According to PBE+U, Ba3InFeO6 (#167) has a ΔH_f of -2.52 eV atom⁻¹.

According to PBEsol, Zr5CN4 (I4/m) has a ΔH_f of -1.80 eV atom⁻¹.

According to PET-OMat-S (machine-learned potential), Cd2GaTaBi4 (#25) has a ΔH_f of 0.41 eV atom⁻¹.

According to RPBE, scheelite-type AgTcO4 (I41/a) (remark: doubtful: it includes the strain energy of another functional's geometry) has a ΔH_f of -0.99 eV atom⁻¹.

At the PET-MAD-S 1.6 (machine-learned potential) level, ordered Sn0.4Ge0.6Se0.2Te0.8 (#8) shows a ΔH_f of -0.14 eV atom⁻¹.

According to PBE, Y2CdSe4 (P3m1) (P3m1 order with 25% unlike pairs) (remark: doubtful: it includes the strain energy of another functional's geometry) has a ΔH_f of -1.20 eV atom⁻¹.

At the SCAN level, ordered CdSe0.5Te0.5 (#156) (remark: doubtful: it includes the strain energy of another functional's geometry) shows a ΔH_f of -0.56 eV atom⁻¹.

At the MACE-MPA-0 (machine-learned potential) level, ZrSi6C7 (#160) shows a ΔH_f of -0.14 eV atom⁻¹.

According to MACE-MPA-0 (machine-learned potential), CdSiBi2 (#156) has a ΔH_f of 0.28 eV atom⁻¹.

According to PBEsol, YSc2In2N5 (#2) has a ΔH_f of -1.08 eV atom⁻¹.

According to SevenNet-0 (machine-learned potential), ZrTi2GeO8 (#2) has a ΔH_f of -2.74 eV atom⁻¹.

At the PBEsol level, Nb2MnFe (#123) shows a ΔH_f of -0.12 eV atom⁻¹.